compound  space group  functional  volume [Å³ per atom]
Cd5STe4  I-4m2  DFT-PBEsol  32.1
Ta2W2Re  I4mm  r²SCAN+SOC  16.4